| Crystal | Case | Method | Remark | Reaction energy (to the separated products) [eV] |
|---|---|---|---|---|
| otherwise bare Si(001)-(2×1) | reaction F* + H* → HF(g) (recombinative desorption) at facing atoms of two dimer rows (Si-F and Ge-H), 2.36 nm² slab cell | r2SCAN+rVV10 | not checked against measurements; a bare dimer is flat rather than buckled in some state; a state with two lone dangling bonds may have a lower, spin-polarized form | 2.52 |